DFT results

In2Ga2SeS3 in Pm; HSE; calculated E_gap: 1.41 eV
CSi3 in P-6m2, #187, +1.5% biaxial strain in the (0001) plane; MEAM (force field); lowest zone-centre optic mode frequency (negative when imaginary): -26.39 cm-1
B3Al2P4As in R3m, #160; r²SCAN; formation energy per atom: -0.24 eV per atom
Ga3InTeSeS2 in Cm, #8; rVV10; bulk elastic modulus: 28 GPa
Bi2Mn2Ba in I4/mmm, #139; MACE-MPA-0 (machine-learned potential); lowest zone-centre optic mode frequency (negative when imaginary): 39.17 cm-1
MgVPO2F8 in Cm; HSE06+D3(BJ); lowest zone-centre optic mode frequency (negative when imaginary): 47.42 cm-1
Zn4SSe3 in P3m1, #156, at 4.5 GPa; HSE (remark: without LO-TO splitting); highest optical phonon frequency at Γ: 338 cm-1
PdZrGeSi in Pmn21, #31, on the lattice of ZrNiGeSi; SG4; electronic density of states near the Fermi level (within about 0.2 eV): 0.256 states/eV per atom
MgZnSn in F-43m; GGA-PBEsol; calculated E_gap: 0.00 eV
Sr2Li3NaTe4 in Cm, #8; r²SCAN; formation energy per atom: -1.50 eV per atom
ZrHf2GeO8 in I-4, #82; PBEsol0; mean atomic volume: 10.6 Å³ per atom
CaRbCO3F in P-6m2, #187, on the lattice of RbSrCO3F; LDA (remark: without LO-TO splitting); highest optical phonon frequency at Γ: 1460 cm-1